{"formula": "bare (100) face of TiN", "case": "N atom (bonded to 3 C; one of 2 alike) of intact adsorbed 1,3-dimethylimidazol-2-ylidene, at a coverage of 0.86/nm²", "xc": "r2SCAN ΔSCF on r2SCAN+rVV10 geometries", "remark": "not checked against measurements", "initial-state part of the N 1s shift (relative to N bonded to 3 C in gaseous IMe, after adding the adsorbate-free surface's work function) [eV]": 1.35}
{"formula": "β-Si3N4(0001) with 6.0 NH2 and 6.0 NH per nm²", "case": "surface N atom (bonded to 2 H, and to O of the adsorbate; accepting an H bond from N; 0.6 Å above the adsorbate-free surface's top heavy atom) beside reacted atomic O (turned into H2NO (with NH2 from the slab, on Si)), coverage 0.67 per nm²", "xc": "r2SCAN ΔSCF on r2SCAN+rVV10 geometries", "remark": "its lab check passed, but had no case like this; other products may be lower", "N 1s XPS shift due to initial-state effects, measured from the substrate's own peak [eV]": 3.14}
{"formula": "Si0.5Ge0.5(100)-(2×1), with one H on each dimer atom", "case": "N atom (in N2, which has no bond to the surface; bonded to N; one of 2 alike) of reacted N2O (split into N2 (with no bond to the surface) and O (on Si)), coverage 0.82 per nm²", "xc": "r2SCAN ΔSCF on r2SCAN+rVV10 geometries", "remark": "not checked against measurements; one random arrangement of the alloy; other products may be lower", "initial-state term of ΔE_B(N 1s) relative to N bonded to N in gaseous N2O [eV]": 0.10}